First-principles data

| formula | space group | system | method | remark | result |
|---|---|---|---|---|---|
| NbTi2Hf3O10 | Cm, no. 8 | - | r2SCAN | - | density of states within about 0.4 eV of the Fermi level 0.183 states/eV per atom; spin polarisation near the Fermi level 46.15 %; largest spin moment on one atom 1.038 μB |
| Rh2YAs2 | P4/nmm, no. 129 | neutral Rh vacancy (5-fold site), 30-atom supercell | r2SCAN-L | - | density of states within about 0.4 eV of the Fermi level 0.546 states/eV per atom |
| GeSi3C3Sn | P1 | P substituting for C (site 6 of 6), 1 in 12 | r2SCAN | - | density of states within about 0.4 eV of the Fermi level 0.158 states/eV per atom |
| AlInLa | Pnma, no. 62 | - | r2SCAN+D3(BJ)+SOC | - | density of states within about 0.4 eV of the Fermi level 0.638 states/eV per atom |
| Ti2Te | C2/m, no. 12 | - | PBEsol | - | density of states within about 0.4 eV of the Fermi level 0.990 states/eV per atom |
| Zn3Pt2Sr | P6/mmm, no. 191 | neutral interstitial O atom, 36-atom supercell | HSE12s | - | density of states within about 0.4 eV of the Fermi level 0.281 states/eV per atom |
| SrRuIr2Ga4 | R-3m | - | r2SCAN+rVV10 | - | density of states within about 0.4 eV of the Fermi level 0.358 states/eV per atom |
| RuLaGeSi2 | I4mm, no. 107 | - | HSE12s | - | density of states within about 0.4 eV of the Fermi level 0.296 states/eV per atom |
| CuAuRh2Mg4 | R-3m, no. 166 | Sn-on-Mg substitution (14-fold site), site fraction 1/16 | r2SCAN+SOC | - | density of states within about 0.4 eV of the Fermi level 0.386 states/eV per atom |
| Al2Mg6Sr | P4/mmm, no. 123 | neutral Mg vacancy (site 2 of 3), 72-atom supercell | PBEsol | - | density of states within about 0.4 eV of the Fermi level 0.473 states/eV per atom |
| ordered HfTa0.5Nb1.5C3 | P-3m1, no. 164 | neutral Hf vacancy, 36-atom supercell | PBEsol | - | density of states within about 0.4 eV of the Fermi level 0.280 states/eV per atom |
| Si7C3Ge4 | P1, no. 1 | Bi-on-Si substitution (site 6 of 7), site fraction 1/14 | LDA | - | density of states within about 0.4 eV of the Fermi level 0.121 states/eV per atom |
| delafossite CoPtO2 | - | Ga-on-Pt substitution, site fraction 1/7 | AM05+U | doubtful | density of states within about 0.4 eV of the Fermi level 0.196 states/eV per atom |
| Zn2In2GaGe | P1 | - | SOGGA11 | - | density of states within about 0.4 eV of the Fermi level 0.375 states/eV per atom |
| NiCoFe5Mn | Immm, no. 71 | neutral Ni vacancy, 32-atom supercell | r2SCAN+rVV10 | - | density of states within about 0.4 eV of the Fermi level 0.661 states/eV per atom; spin polarisation near the Fermi level -49.30 %; net spin moment of the cell 77.59 μB; largest spin moment on one atom 3.187 μB |
| Ru3Hf5 | P4/mmm, no. 123 | - | r2SCAN+SOC | - | density of states within about 0.4 eV of the Fermi level 0.690 states/eV per atom |
| Ga4Ir4Sr3 | I-42m, no. 121 | Sn-on-Ga substitution, site fraction 1/12 | OFR2 | - | density of states within about 0.4 eV of the Fermi level 0.549 states/eV per atom |
| Mg2PdAu4Zn | P4/mmm | - | LDA | - | density of states within about 0.4 eV of the Fermi level 0.308 states/eV per atom |
| SrZnF5 | C2/c | Na substituting for Sr, 1 in 4 | PBEsol | doubtful: the average over energy may be far from the value at the Fermi level itself, and can even change the other way | density of states within about 0.4 eV of the Fermi level 0.952 states/eV per atom |
| Ti2WMoTe8 | P-6m2 | neutral Ti vacancy, 48-atom cell | HSE06 | - | density of states within about 0.4 eV of the Fermi level 0.136 states/eV per atom |
| ordered Hf1.5Zr1.5C2N | P-3m1, no. 164 | neutral C-on-N antisite, 36-atom supercell | r2SCAN+D3(BJ)-ATM | - | density of states within about 0.4 eV of the Fermi level 0.164 states/eV per atom |
| Ba3Nb4O12 | Im-3m | neutral Ba-on-Nb antisite, 38-atom cell | PBEsol | - | density of states within about 0.4 eV of the Fermi level 0.076 states/eV per atom |
| Ti4Sr4O11 | Pmm2, no. 25 | neutral Sr vacancy (site 1 of 4), 38-atom supercell | optB88-vdW | - | density of states within about 0.4 eV of the Fermi level 0.223 states/eV per atom; spin polarisation near the Fermi level 22.83 %; net spin moment of the cell 1.828 μB; largest spin moment on one atom 0.238 μB |
| gupeiite (triiron silicide) | - | As-on-Fe substitution (next to 4 Fe and 4 Si), site fraction 1/24 | PBEsol | - | density of states within about 0.4 eV of the Fermi level 0.819 states/eV per atom; spin polarisation near the Fermi level 14.33 %; net spin moment of the cell 36.74 μB; largest spin moment on one atom 2.524 μB |
| ordered Ga0.5Al1.5NAs | P1, no. 1 | - | vdW-DF-cx | - | density of states within about 0.4 eV of the Fermi level 0.064 states/eV per atom |
| ZrScLa2As4 | P2/m, no. 10 | - | HSE06 | - | density of states within about 0.4 eV of the Fermi level 0.235 states/eV per atom |
| L21 AlCu2Ti | - | As-on-Al substitution, site fraction 1/8 | r2SCAN | - | density of states within about 0.4 eV of the Fermi level 0.451 states/eV per atom |
| Sn4AuPd | P4/mmm, no. 123 | Cd-on-Sn substitution, 25% Cd substitution | OFR2 | - | density of states within about 0.4 eV of the Fermi level 0.359 states/eV per atom |
| PtZr2Ge2 | P4/mbm, no. 127 | neutral Pt-on-Ge antisite, 30-atom supercell | vdW-DF-cx | doubtful: the average over energy may be far from the value at the Fermi level itself, and can even change the other way | density of states within about 0.4 eV of the Fermi level 0.481 states/eV per atom |
| Al4NiIrRu4 | P4mm, no. 99 | neutral Ir vacancy, 40-atom supercell | PBEsol | - | density of states within about 0.4 eV of the Fermi level 0.797 states/eV per atom |
| ordered ScSe0.8S0.2 | Immm, no. 71 | neutral Sc vacancy (site 3 of 3), 30-atom supercell | PBEsol | - | density of states within about 0.4 eV of the Fermi level 0.543 states/eV per atom |
| ordered PtS0.2Se1.6Te0.2 | P3m1, no. 156 | neutral Se-on-Pt antisite (site 1 of 5), 45-atom supercell | optB88-vdW | - | density of states within about 0.4 eV of the Fermi level 0.260 states/eV per atom |